Simulation summary

cesium cobalt oxide Cs2CoO3 [Cmce, no. 64] by r²SCAN+U => shear modulus 15 GPa, modulus of elasticity 38 GPa
half-Heusler MgNiSb by r2SCAN meta-GGA => incompressibility 93 GPa
yttrium zirconium nitride Y5ZrN4 [C2/m, no. 12] by r2SCAN meta-GGA => volume 17.4 Å3/atom
PrZrIr [P4/nmm] by r²SCAN, with independent particles => k (film, λ = 193 nm) 2.25, n_film(193 nm) 1.05, absorber thickness for OD = 3 at λ = 193 nm 50 nm
intermetallic ScCoRu [Imma, no. 74] by r2SCAN meta-GGA => shear modulus 53 GPa, modulus of elasticity 144 GPa
intermetallic Y6Mg5Sn [Cmmm, no. 65] by the Boltzmann equation for a metal (on r²SCAN's electron-phonon coupling, with PBEsol's spin-orbit correction) => electronic mean free path ℓ at T = 300 K from r²SCAN, with any spin–orbit coupling correction included 4.0 nm, resistivity due to electron-phonon scattering at 300 K 58.10 μΩ·cm, line resistivity at 8 nm linewidth and 300 K (square cross-section, r2SCAN with any spin-orbit coupling correction) 61.0 μΩ·cm, r2SCAN Drude scattering time τ of electrons at 300 K, including any SOC correction 11.6 fs, r2SCAN electrical resistivity anisotropy ratio (max/min, including any SOC correction) 1.71, minimum over directions of the phonon-limited resistivity ρ at 300 K (r2SCAN, with SOC correction if any) 45.27 μΩ·cm
strontium ruthenium niobium oxide Sr2RuNbO6 [P21/c, no. 14] by r2SCAN meta-GGA => largest atomic magnetic moment 0.63 μ_B, μ_0M 0.09 T, magnitude of the spin polarization at the Fermi level 100 %, energy advantage of parallel spin alignment over the best alternative arrangement 27 meV per magnetic atom
orthorhombic Cr2Mo3O12 [Pbcn] by r²SCAN+U, with HSE06's ε∞ => static dielectric constant ε_0 6.8